First-principles data

With vdW-DF-cx, we obtain for Bi on the Ta site (Bi_Ta) (site 4 of 4) in a sheet of tantalum tungsten selenide (Ta₄WSe₁₀) (1 in 8) a near-Fermi-level density of states (DOS, window half-width ≈ 0.4 eV) of 0.461 states/eV per atom.
With r2SCAN+SOC, we obtain for Ni2AuGa [P4/mmm] (remark: doubtful: the average over energy may be far from the value at the Fermi level itself, and can even change the other way) a near-Fermi-level density of states (DOS, window half-width ≈ 0.4 eV) of 0.635 states/eV per atom.
Calculations on Mg₂ScZn intermetallic [F4̄3m] with hybrid DFT (HSE06) yield a near-Fermi-level density of states (DOS, window half-width ≈ 0.4 eV) of 0.350 states/eV per atom.
With OFR2, we obtain for Cu on the Rh site (Cu_Rh) (site 2 of 2) in NbRh intermetallic [P2/m] (1 in 12) a near-Fermi-level density of states (DOS, window half-width ≈ 0.4 eV) of 0.923 states/eV per atom.
Calculations on Co on the Rh site (Co_Rh) in niobium rhodium arsenide (NbRhAs₂) [Pnma] (1 in 8) with DFT (r2SCAN) yield a near-Fermi-level density of states (DOS, window half-width ≈ 0.4 eV) of 0.489 states/eV per atom.
Calculations on TiMo₂W₃PtAl [P1] with hybrid DFT (HSE06) yield a near-Fermi-level density of states (DOS, window half-width ≈ 0.4 eV) of 0.626 states/eV per atom, an isotropic shear modulus μ (Hill approximation) of 120.4 GPa, a VRH Young's modulus of 312.9 GPa, a Γ-point frequency of the computational cell's topmost phonon branch of 359.5 cm^-1, a polycrystalline Poisson's ratio ν (Hill average) of 0.299 and an isotropic aggregate VP of 5.541 km s⁻¹.
Calculations on double perovskite Ba₂LuIrO₆ with r2SCAN+rVV10 yield a near-Fermi-level density of states (DOS, window half-width ≈ 0.4 eV) of 0.293 states/eV per atom, a near-EF spin polarization of -89.06 % and a maximum spin magnetic moment on a single atom of 0.960 Bohr magnetons.
With DFT (PBEsol), we obtain for CrTi3C2N2 [P4mm] a near-Fermi-level density of states (DOS, window half-width ≈ 0.4 eV) of 0.309 states/eV per atom and a maximum spin magnetic moment on a single atom of 1.881 Bohr magnetons.
With DFT (r2SCAN), we obtain for Nb3WCo2 [P4/mmm] a near-Fermi-level density of states (DOS, window half-width ≈ 0.4 eV) of 0.615 states/eV per atom, a near-EF spin polarization of 34.24 % and a maximum spin magnetic moment on a single atom of 1.675 Bohr magnetons.
With TPSS, we obtain for neutral Al on the Mo site (Al_Mo) in WMo₂Al intermetallic [Fm3̄m] (32-atom cell) a near-Fermi-level density of states (DOS, window half-width ≈ 0.4 eV) of 0.855 states/eV per atom.
With HSE03, we obtain for neutral Zr on the Ga site (Zr_Ga) in Zr₄CoGa intermetallic [P4/mcc] (24-atom cell) a near-Fermi-level density of states (DOS, window half-width ≈ 0.4 eV) of 0.998 states/eV per atom.
With DFT (r2SCAN), we obtain for Ir substituting for Ru in Nb6MoRu [I4/mmm] (1 in 4) a near-Fermi-level density of states (DOS, window half-width ≈ 0.4 eV) of 0.673 states/eV per atom.
With GAM, we obtain for SrZn₃Ga₉ intermetallic [P1̄] a near-Fermi-level density of states (DOS, window half-width ≈ 0.4 eV) of 0.348 states/eV per atom.
Calculations on BaSrCa2Pt [P4/mmm] with hybrid DFT (HSE06) yield a near-Fermi-level density of states (DOS, window half-width ≈ 0.4 eV) of 0.660 states/eV per atom.
With DFT (PBEsol), we obtain for a neutral Ba interstitial (Baᵢ) in BaPd₂Cu₃ intermetallic [P6/mmm] (36-atom cell) a near-Fermi-level density of states (DOS, window half-width ≈ 0.4 eV) of 0.331 states/eV per atom.
Calculations on the neutral Ge vacancy (V_Ge) in barium rhodium germanide (BaRh₃Ge₂) [Imma] (36-atom cell) with HISS yield a near-Fermi-level density of states (DOS, window half-width ≈ 0.4 eV) of 0.321 states/eV per atom.